formula	space group	experiment	functional	result
Eu2O2(SO4)	C2/c	-	B3LYP	Eu spin magnetic moment ms 5.89 μ_B; O spin magnetic moment ms 0.05 μ_B
rock salt EuO	-	ordered moment 6.9 μB (rock salt, for Eu)	PBEsol	Eu spin magnetic moment ms 6.51 μ_B